DFT results

When Cu3Au-type Ir3Ti (ε_biax = -1% in the (111) plane) is calculated with optB88-vdW, the N(E) within ~0.2 eV of EF is 0.669 states/eV per atom and the average electron speed at the Fermi level is 4.936 10⁵ m/s.

When Cu4PdYb (F-43m) is calculated with r2SCAN meta-GGA (remark: doubtful: two programs disagree under PBEsol), the N(E) within ~0.2 eV of EF is 1.100 states/eV per atom.

When InWTaC (P-6m2) is calculated with HSE03, the N(E) within ~0.2 eV of EF is 0.369 states/eV per atom.

When HgCu2GeSe2Te2 (Fmm2) (under biaxial strain of +1.6% in the (010) plane, other dimensions fixed) is calculated with DFT-LDA, the N(E) within ~0.2 eV of EF is 0.127 states/eV per atom, the strain energy is 5.523 meV atom⁻¹ and the direction-averaged in-plane stress σip (positive for tension) is 2.120 GPa.

When Fe2Si (P-3m1) (+0.75% shear, axes [0001] and [11-20]) is calculated with PBEsol+SOC, the N(E) within ~0.2 eV of EF is 0.587 states/eV per atom, the largest atomic spin magnetic moment is 2.516 Bohr magnetons and the largest absolute orbital contribution to an atom's magnetic moment is 0.044 Bohr magnetons.

When Co3PdGeSi3 (R3) is calculated with N12, the N(E) within ~0.2 eV of EF is 0.433 states/eV per atom.

When δ′-NbN (P63/mmc) (+1.6% [0001] uniaxial strain, lateral dimensions fixed) is calculated with r2SCAN+rVV10, the N(E) within ~0.2 eV of EF is 0.182 states/eV per atom, the average electron speed at the Fermi level is 4.189 10⁵ m/s, the strain energy is 5.413 meV atom⁻¹ and the axial stress under uniaxial loading (tensile positive) is 10.61 GPa.

We ran r2SCAN+SOC on Au2La2Mg2Si3Ge (C2) and found that its N(E) within ~0.2 eV of EF is 0.330 states/eV per atom.

We ran HSE06 hybrid DFT on L12-ordered CuAu3 (ε_biax = +2% in the (110) plane) (remark: doubtful: the k-mesh, or the interpolation on it, may be too coarse) and found that its N(E) within ~0.2 eV of EF is 0.279 states/eV per atom and its average electron speed at the Fermi level is 10.01 10⁵ m/s.

When AlGaNiCu (P4mm) (using the PdNiGaAl cell parameters) is calculated with r2SCAN meta-GGA, the N(E) within ~0.2 eV of EF is 0.231 states/eV per atom, the average electron speed at the Fermi level is 8.886 10⁵ m/s, the ħω_p (directional average) is 6.691 eV, the ωp (basal plane) is 7.020 eV, the bare c-axis plasma frequency ωp,c is 5.979 eV and the orientation-averaged ρλ product is 10.97 10⁻¹⁶ Ω m².

We ran BEEF-vdW on SnHf2S4TeSe (Cm) and found that its N(E) within ~0.2 eV of EF is 0.225 states/eV per atom.

When CdNi6Nb (P4/mmm) is calculated with r2SCAN+rVV10, the N(E) within ~0.2 eV of EF is 0.822 states/eV per atom.

We ran r2SCAN meta-GGA on CuBiO4 (Cmmm) (ε_biax = +0.5% in the (001) plane) and found that its N(E) within ~0.2 eV of EF is 0.380 states/eV per atom, its strain energy is 0.464 meV atom⁻¹ and its direction-averaged in-plane stress σip (positive for tension) is 1.210 GPa.

We ran SOGGA on ordered Hf0.5Zr0.5Zn (Fm-3m) and found that its N(E) within ~0.2 eV of EF is 0.247 states/eV per atom, its average electron speed at the Fermi level is 4.068 10⁵ m/s, its ħω_p (directional average) is 2.087 eV and its orientation-averaged ρλ product is 50.02 10⁻¹⁶ Ω m².

We ran AM05 on Al2Co3Ge2 (Immm) (under biaxial strain of +1% in the (100) plane, other dimensions fixed) and found that its N(E) within ~0.2 eV of EF is 0.484 states/eV per atom.

We ran rVV10 on TiSe2 (P63mc) (ε_biax = +0.8% in the (0001) plane) and found that its N(E) within ~0.2 eV of EF is 0.363 states/eV per atom, its strain energy is 1.076 meV atom⁻¹ and its direction-averaged in-plane stress σip (positive for tension) is 0.990 GPa.